Compound, Symmetry, Case, Theory, Remark, Result, expt.
monoclinic InSe, "C2/m, No. 12", "two-dimensional (2D) nanosheet, 3-layer slab", PBE0@PBE, -, calculated lowest direct band-gap energy E_dir 2.770 eV, bulk InSe (layered): smallest direct gap 1.42 eV (optical)
NiW, "P4/mmm, No. 123", -, r²SCAN, -, volume 13.1 A^3/atom, -
Mo7WN8, "Cm, No. 8", "neutral Mo vacancy (VMo) (site 3 of 5), 32-atom supercell", PBE, -, density of states N(E) averaged over approximately E_F ± 0.4 eV 0.455 states/eV per atom, -
InAgRb2Br3Cl3, "Fmm2, No. 42", -, PBEsol, -, volume 29.6 A^3/atom, -
WNbSi4(100) surface, "C2/m, No. 12", film 12.1 angstroms in thickness, rSCAN, -, density of states N(E) averaged over approximately E_F ± 0.2 eV 0.492 states/eV per atom, -
ZrHfN2, "P-3m1, No. 164", "Bi incorporated on the Zr sublattice (BiZr), on 1 of 8 sublattice sites", PBEsol, -, density of states N(E) averaged over approximately E_F ± 0.4 eV 0.249 states/eV per atom, -
BiSbSeTe2(010) surface, "Cm, No. 8", film 8.5 angstroms in thickness, PBE, -, calculated bandgap 0.97 eV, -
NbW3S4Se4, Cm, "sheet, 1 layer", r²SCAN+D3(BJ), -, WF 5.65 eV, -
TiZrSi2(100) surface, "Pmn21, No. 31", film 7.4 angstroms in thickness, LDA, -, density of states N(E) averaged over approximately E_F ± 0.2 eV 0.608 states/eV per atom, -
Cd4SeTe3, P3m1, "Sb substituting for Te (site 2 of 3), 16.7% Sb", HSE06, doubtful, total spin moment m_s of the cell 0.000 μ_B; max. atomic spin moment m_s 0.000 μ_B, -
TaV2C3, Immm, -, PET-MAD-S 1.6 (machine-learned potential), -, polycrystalline shear modulus in the Voigt-Reuss-Hill approximation 131.0 GPa; E_Hill 331.9 GPa; maximum phonon frequency at Γ (simulation cell) 636.3 cm^-1; mixing energy relative to TaC and VC in the Fm-3m structure 10.52 meV per atom; Poisson's ratio (Hill) 0.267; v_L (polycrystal) 6.739 km/s, -
CuCo2(110) surface, "I4/mmm, No. 139", film 5.4 angstroms in thickness, PBE, -, WF 4.73 eV, -
PdNiPt2Si4, "Pm, No. 6", -, WC, -, density of states N(E) averaged over approximately E_F ± 0.4 eV 0.272 states/eV per atom, -
SnHfGe2O8, "P2/m, No. 10", -, HSE06@PBE, -, calculated bandgap 3.18 eV, -
AlN, -, "(110) thin film, around 11 angstroms thick, outermost aluminum swapped out for scandium", PBE, -, IP 3.39 eV, -
SiGe, Cm, -, r²SCAN+rVV10, -, calculated HOMO-LUMO energy gap ΔE_HL 0.190 eV, -